Relaxed structures from a DFT study of N on O's site near the interface of amorphous Al2O3 on amorphous InGaZnO4

They can include metastable forms and reference structures, such as a clean host or a free molecule. Learned potentials proposed many of the starting structures, and made any amorphous part.

A periodic cell (Al104Ga40In40NO315Zn40, net moment 1 μB), relaxed in HSE06:
540
Lattice="11 11 0 -11 11 0 0 0 25.6374" pbc="T T T"
O -3.418 9.463 0.238
O 7.588 9.46 0.209
O 0.251 9.908 0.249
O 0.27 20.9 0.224
Ga -2.701 3.744 0.295
Ga -2.69 14.732 0.307
In 2.561 3.904 0.494
In 2.591 14.951 0.499
N 5.64 7.109 0.563
O -5.302 7.191 0.628
Zn -4.121 11.219 0.634
Zn 6.908 11.221 0.644
Zn -7.428 11.52 0.67
Zn 3.542 11.536 0.665
In -1.585 20.059 1.046
Ga -5.305 5.314 1.074
O -2.02 5.318 1.057
In -0.046 6.119 1.14
In -7.416 7.521 1.072
In 3.547 7.466 1.057
O 1.386 7.7 1.106
In -1.597 9.069 1.086
Ga -5.364 16.234 1.109
O -2.011 16.313 1.066
In -0.041 17.123 1.137
O 1.394 18.697 1.106
O -5.149 14.217 1.191
O 5.85 14.227 1.171
O 3.842 16.399 1.293
O 3.774 5.318 1.377
O -1.94 2.673 1.611
Zn -0.033 2.866 1.617
O -7.66 9.773 1.569
O 3.335 9.814 1.589
O -7.937 13.174 1.637
O 3.063 13.204 1.633
O -1.929 13.675 1.633
Zn -0.018 13.88 1.636
O 0.38 0.944 1.718
O 0.38 11.95 1.749
Zn -9.535 9.628 1.82
Zn 1.466 9.633 1.827
O 0.888 4.449 2.184
O -5.277 11.28 2.247
O 0.92 15.47 2.186
O 5.821 11.283 2.312
O -1.334 7.503 2.526
O 8.816 10.541 2.485
O -1.325 18.513 2.512
O -2.172 10.517 2.574
Ga -5.194 13.07 2.573
Ga 5.821 13.103 2.562
O -4.604 5.576 2.859
Zn -2.554 5.773 2.912
O -4.619 16.555 2.882
Zn -2.556 16.761 2.921
O -6.663 7.704 3.085
O 4.322 7.693 3.063
Ga -0.604 11.278 3.136
Ga 10.378 11.272 3.089
In -6.685 9.883 3.436
Ga -8.133 12.996 3.435
Ga 2.861 13.009 3.433
Zn -2.145 2.85 3.524
O 0.429 9.695 3.498
In 4.283 9.864 3.457
Zn -2.155 13.807 3.549
O 0.424 20.709 3.489
O 1.102 6.693 3.677
O 1.102 17.712 3.715
O -3.842 12.97 3.825
O 7.169 13.04 3.816
Ga 1.375 4.85 3.949
Ga -0.227 7.934 3.949
O -6.38 13.64 3.897
O 4.613 13.664 3.873
Ga -0.232 18.956 3.944
Zn -5.99 15.649 4.005
Zn 5.015 15.682 3.984
Ga 1.362 15.864 3.97
In 7.392 10.9 4.13
O -8.075 11.319 4.117
O 2.924 11.339 4.138
O -1.716 4.55 4.256
Zn 2.911 7.098 4.256
In 6.03 7.318 4.294
In -4.945 7.353 4.323
In -3.52 10.89 4.27
O -1.713 15.516 4.26
Zn 2.926 18.107 4.284
O 1.666 2.984 4.358
O -4.93 9.417 4.402
O 6.043 9.378 4.399
O 1.65 13.991 4.356
O -0.877 1.447 4.48
O -0.896 12.424 4.542
O 3.228 5.165 4.574
O 3.222 16.164 4.567
Zn -9.363 10.152 5.03
Zn 1.629 10.152 5.029
O -3.088 17.897 5.005
O -3.091 6.932 5.082
O -7.995 8.819 5.144
O 2.999 8.809 5.122
O 8.764 10.069 5.5
Ga -5.276 13.371 5.531
Ga 5.712 13.396 5.498
O -4.807 15.172 5.538
O 6.177 15.199 5.53
Zn 0.142 2.94 5.666
O -0.33 8.072 5.736
O -2.204 10.083 5.684
Zn 0.126 13.897 5.66
O -0.36 19.104 5.737
O 0.862 4.881 5.859
O 6.581 11.869 5.938
O 0.849 15.886 5.882
In -2.751 5.014 5.961
O -4.345 11.899 6.042
In -2.751 16.006 5.954
O -5.944 6.834 6.127
O 5.085 6.815 6.128
In 2.793 4.017 6.363
In 2.787 15.013 6.363
In 9.785 11.53 6.492
O -6.859 13.306 6.581
O 4.144 13.304 6.577
In -2.334 19.226 6.559
Zn 0.307 6.504 6.718
In -2.265 8.215 6.688
O -10.162 10.726 6.721
O 0.883 10.712 6.743
In -1.177 11.503 6.723
Zn 0.296 17.533 6.712
In 3.89 8.267 6.932
O -1.255 2.587 7.038
In -7.098 8.309 6.952
Zn -8.248 11.918 7.116
Zn 2.756 11.91 7.093
O -1.255 13.585 7.092
O 1.502 2.523 7.188
O 1.498 13.515 7.18
O -6.812 10.396 7.324
O 4.178 10.364 7.296
Zn -5.368 5.385 7.382
O -1.567 6.239 7.379
Zn -5.359 16.376 7.395
O -1.598 17.311 7.362
O 1.796 7.637 7.594
O 1.739 18.689 7.621
In 6.375 10.809 7.664
O -3.57 4.421 7.791
O 7.068 8.807 7.793
In -4.558 10.825 7.772
O -3.554 15.442 7.793
O -3.942 8.805 7.85
Ga 0.855 9.239 7.883
Ga 0.832 20.304 7.923
O 3.985 4.489 8
O 3.985 15.477 7.996
O 8.442 11.413 8.148
O -2.523 11.422 8.391
O -0.843 8.889 8.488
In 8.09 13.546 8.504
In -2.921 13.574 8.542
Ga -6.607 13.717 8.55
Ga 4.417 13.703 8.547
O -4.931 12.912 8.662
O 6.085 12.877 8.657
O -0.853 20.066 8.664
In 0.248 3.013 8.806
In 0.255 14.038 8.799
Zn -2.43 5.486 9.022
O 4.217 8.306 9.032
Zn -2.443 16.549 9.003
O -6.791 8.326 9.054
O 3.348 12.143 9.095
O -7.673 12.176 9.119
Ga -7.104 10.225 9.207
Ga 3.897 10.194 9.187
O -5.093 6.101 9.275
O 5.926 6.096 9.293
O 1.98 9.734 9.334
O -9.014 9.77 9.353
O -0.03 12.082 9.478
O -0.033 1.093 9.553
O -1.558 3.77 9.641
Zn 2.252 7.572 9.577
In 6.305 8.134 9.626
O -1.538 14.845 9.64
Zn 2.258 18.592 9.582
In -4.696 8.123 9.667
O 5.712 10.364 9.79
O -5.322 10.417 9.857
O 1.657 3.906 10.017
In 9.371 10.919 9.983
O 1.652 14.911 10.03
Ga -1.023 7.924 10.077
Zn -9.331 11.512 10.141
Zn 1.676 11.507 10.071
O -2.671 7.044 10.219
O -2.676 18.087 10.227
Ga -1.004 18.919 10.166
Ga 4.696 5.289 10.378
O 0.475 6.941 10.404
In -1.611 11.197 10.416
O -6.493 14.428 10.382
O 4.501 14.428 10.367
Ga 4.693 16.285 10.36
O 0.488 17.931 10.415
Zn 6.143 12.225 10.553
Zn -4.957 12.344 10.57
O 8.092 12.488 10.593
O -3.02 12.715 10.674
O 3.216 6.421 10.772
O 3.207 17.411 10.775
Ga 2.848 3.032 11.196
Ga 2.857 14.024 11.184
O -1.262 9.362 11.279
O -1.249 20.383 11.327
In 1.172 5.332 11.604
In 1.205 16.34 11.628
In -1.802 2.832 11.733
O -8.828 12.42 11.719
O 2.163 12.409 11.67
In -1.833 14.051 11.71
O 3.39 9.36 11.847
O -7.613 9.349 11.86
O -5.565 5.923 12.025
O 5.427 5.929 12.041
Zn -3.45 6.257 11.962
Ga -6.781 7.51 11.987
Ga 4.223 7.514 11.988
O -5.104 8.47 11.959
O 5.899 8.472 11.981
Zn -3.499 17.358 11.98
O 5.252 12.212 12.236
O -0.056 3.687 12.265
O -5.771 12.221 12.28
O -0.042 14.698 12.301
O -2.888 4.504 12.396
Zn -5.986 10.325 12.371
Zn 4.999 10.325 12.409
O 2.829 4.271 12.522
O -0.907 12.029 12.538
O 2.827 15.232 12.541
O -2.899 15.632 12.457
O -0.87 1.084 12.808
Ga 0.903 12.254 12.978
Ga 0.952 1.266 13.073
Ga -1.204 8.899 13.078
Ga -1.205 19.962 13.129
O -2.704 7.745 13.21
O -2.704 18.787 13.243
Ga -8.707 9.114 13.347
Ga 2.28 9.111 13.32
O 0.541 8.268 13.42
Zn 4.355 15.889 13.429
O 0.542 19.292 13.446
Zn 4.348 4.89 13.45
O 3.261 7.367 13.523
O 3.262 18.347 13.522
O 0.582 5.612 13.649
Ga -5.046 13.033 13.713
Ga 5.935 13.031 13.693
O 0.593 16.627 13.657
Ga -4.315 8.43 13.765
Ga 6.681 8.452 13.795
O -3.186 13.207 13.783
O 7.783 13.177 13.786
O 1.495 10.749 13.878
O -9.449 10.753 13.931
O -5.123 14.833 14.035
O 5.873 14.835 14.03
Al -3.242 4.047 14.06
Al 0.062 3.992 14.051
O -4.736 10.183 14.073
O 6.235 10.198 14.09
Al 0.061 15.014 14.099
Al -3.262 15.093 14.093
O 1.019 2.537 14.346
O 0.876 13.443 14.332
O -1.501 9.962 14.542
O 9.491 9.947 14.628
Al 0.645 6.978 14.655
Al 0.649 17.994 14.668
O -1.553 3.804 14.844
In -1.693 12.075 14.755
In 9.306 12.075 14.802
O -1.577 14.852 14.862
O -3.524 5.572 15.037
O -7.884 9.223 15.123
O 3.081 9.244 15.107
O -3.551 16.599 15.077
O -5.258 7.595 15.218
O 5.736 7.623 15.247
Al -7.353 7.499 15.332
Al 3.631 7.521 15.334
O 4.124 5.71 15.355
O -5.659 12.452 15.397
O 5.309 12.455 15.377
O 4.128 16.688 15.352
O -0.809 7.253 15.593
Al 1.908 10.45 15.621
O -0.795 18.24 15.632
Al -9.041 10.438 15.671
Al -4.803 10.923 15.675
Al 6.178 10.943 15.688
O 3.084 3.411 15.848
Al -5.165 5.678 15.813
O 1.969 6.778 15.754
O 3.059 14.388 15.812
O 1.979 17.77 15.758
Al -5.184 16.713 15.86
Al -1.185 8.992 16.014
O 0.674 15.257 16.039
Al 1.417 2.531 16.093
O 0.675 4.273 16.109
Al 2.453 5.055 16.097
Al -2.366 6.498 16.056
Al 1.382 13.511 16.069
Al 2.453 16.041 16.079
Al -2.359 17.5 16.073
Al -1.163 19.978 16.083
O -3.159 11.313 16.213
O 7.817 11.328 16.23
O -2.818 8.265 16.34
O -8.749 12.004 16.323
O 2.22 11.993 16.304
O 8.19 8.251 16.387
O 0.44 9.683 16.367
Al -6.396 13.765 16.425
Al 4.591 13.767 16.406
O 0.477 20.663 16.386
O -0.462 1.881 16.47
O -0.508 12.875 16.453
Al -1.161 3.586 16.665
Al -1.213 14.568 16.672
O -5.466 9.745 16.792
O 5.527 9.762 16.812
O -5.262 15.116 16.794
O 5.748 15.101 16.781
Al -4.491 8.212 16.924
Al 6.51 8.229 16.948
O -2.056 5.153 17.194
O 8.086 13.82 17.244
O -2.08 16.151 17.216
O -4.323 6.387 17.349
O -7.033 7.657 17.295
O 3.949 7.678 17.294
O -2.941 13.818 17.251
O -4.36 17.401 17.393
Al -3.708 4.333 17.615
Al -3.729 15.336 17.639
O -8.268 10.163 17.699
O 2.716 10.174 17.709
Al -6.808 9.306 17.842
Al 4.176 9.323 17.849
Al -3.098 12.154 17.768
Al 7.901 12.168 17.779
O 2.523 5.222 17.865
O -6.704 12.939 17.937
O 4.283 12.94 17.92
O 2.508 16.203 17.852
O 1.521 13.581 18.048
O 1.544 2.587 18.069
Al 0.97 9.591 18.078
Al 2.623 12.056 18.137
Al 0.991 20.583 18.094
Al -8.364 12.059 18.151
Al 2.724 6.887 18.334
Al 2.73 17.87 18.326
O -0.672 3.524 18.502
O -0.684 14.518 18.492
Al -0.108 1.799 18.638
Al 1.157 4.313 18.642
O 1.368 7.959 18.56
O -0.808 9.103 18.579
O -4.513 11.539 18.639
O 6.484 11.555 18.649
Al 1.146 15.304 18.646
O 1.375 18.944 18.568
O -0.808 20.097 18.564
O -4.269 8.49 18.705
O 6.73 8.506 18.727
Al -0.119 12.795 18.655
O -10.129 11.211 18.831
O 0.86 11.211 18.837
O -1.68 11.824 18.759
O 9.329 11.823 18.75
O 0.127 5.757 18.911
O 0.114 16.748 18.899
Al -3.791 6.783 19.142
Al -1.536 5.058 19.209
Al -1.548 16.055 19.216
Al -3.799 17.796 19.162
O -3.532 4.754 19.325
O -2.055 6.84 19.321
Al -0.305 7.45 19.282
O -3.541 15.753 19.347
O -2.06 17.84 19.337
Al -0.306 18.441 19.281
Al -5.882 12.515 19.472
Al 5.112 12.527 19.462
O -6.451 9.35 19.625
O 4.542 9.365 19.634
Al -1.518 10.313 19.657
Al 9.486 10.314 19.65
Al -4.622 9.969 19.782
Al 6.377 9.983 19.792
O 3.462 6.751 19.94
O -7.664 11.887 19.888
O 3.331 11.907 19.88
O 3.466 17.734 19.935
O 1.896 4.249 20.346
O -5.047 6.393 20.345
O 1.879 15.243 20.344
O 0.458 1.925 20.445
O 5.949 6.403 20.369
O 0.452 12.923 20.446
O 5.987 13.817 20.444
O -3.009 10.169 20.495
O 7.995 10.19 20.495
O -5.033 13.82 20.458
Al -6.154 7.767 20.731
Al 4.843 7.785 20.729
Al -10.024 11.208 20.716
Al 0.97 11.202 20.723
O -8.941 9.757 20.842
Al -4.847 15.639 20.803
Al 6.157 15.633 20.786
O -1.235 4.72 20.941
O 2.075 9.765 20.871
Al -7.251 10.467 20.937
Al 3.754 10.502 20.936
O -5.428 11.361 20.87
O 5.562 11.372 20.875
O -1.23 15.702 20.941
O 0.103 7.49 21.008
O 0.105 18.474 21.006
Al 2.949 5.494 21.061
O -0.564 10.387 21.09
Al 2.955 16.476 21.052
O -0.556 21.385 21.082
O -4.805 8.791 21.443
O 6.2 8.807 21.442
Al 1.306 3.009 21.473
Al 1.305 13.998 21.478
O 4.377 15.571 21.635
O 4.38 4.621 21.686
Al 0.049 5.791 21.804
Al 1.659 8.176 21.784
Al -4.406 12.672 21.81
Al 6.605 12.681 21.8
Al 0.066 16.771 21.802
Al 1.661 19.172 21.766
O -7.386 8.248 21.995
O 3.625 8.201 22.019
Al -3.413 9.621 22.122
Al 7.597 9.633 22.121
O 1.83 17.282 22.142
O 1.813 6.286 22.151
O -2.744 13.351 22.245
O 8.264 13.359 22.236
O -3.814 4.859 22.301
O -3.814 15.87 22.311
Al -2.126 4.207 22.39
Al -2.128 15.202 22.393
O -9.995 11.471 22.529
O 0.991 11.483 22.53
O -8.307 13.463 22.506
O 2.691 13.456 22.506
O 0.433 3.98 22.628
O 0.447 14.976 22.634
O -7.138 10.934 22.739
O 3.857 10.944 22.746
Al -0.404 10.25 22.872
Al -6.857 14.373 22.925
Al 4.144 14.366 22.913
Al -0.389 21.247 22.865
O -1.952 9.079 22.981
O 9.062 9.085 22.973
O -4.009 11.111 22.988
O 7.01 11.131 22.985
O -1.217 5.946 23.084
O -5.393 13.402 23.116
O 5.602 13.382 23.117
O -1.197 16.932 23.08
O 0.746 8.867 23.273
Al -8.529 11.855 23.304
Al 2.457 11.853 23.309
O 0.762 19.855 23.266
O -5.963 6.458 23.582
Al -6.847 7.922 23.623
Al -4.421 5.764 23.708
Al 4.15 7.959 23.66
Al -5.65 10.844 23.706
Al 5.358 10.885 23.699
Al -1.689 18.466 23.732
O 5.071 6.503 23.78
Al -1.719 7.47 23.76
Al -4.395 16.742 23.751
Al -2.302 12.719 23.86
Al 8.695 12.72 23.85
O -3.382 18.16 24.149
O -1.686 3.538 24.193
O -3.416 7.166 24.187
O -5.625 9.139 24.232
O 5.392 9.177 24.195
O -1.012 11.525 24.175
O 9.994 11.532 24.168
O -1.682 14.532 24.192
Al 0.099 3.919 24.32
Al 0.104 14.911 24.326
O -6.93 14.489 24.688
O 4.065 14.481 24.678
O 2.808 8.09 24.751
O 2.838 19.051 24.755
Al 1.027 8.407 25.008
O -8.851 11.527 24.961
O 2.128 11.526 24.964
Al -5.261 13.666 25.008
Al 5.716 13.655 25.02
Al 1.052 19.39 25.002
O -4.312 4.61 25.094
Al 6.583 8.237 25.115
O -4.292 15.523 25.067
O 1 5.114 25.215
O -0.74 7.668 25.228
Al -4.437 8.224 25.185
O -5.811 11.825 25.183
O 5.191 11.823 25.211
O -3.489 12.931 25.18
O 7.5 12.958 25.162
O 1.01 16.109 25.216
O -0.722 18.657 25.211
O 0.578 2.559 25.329
O 0.555 13.554 25.346
Al 0.441 0.73 25.49
Al 0.424 11.734 25.51
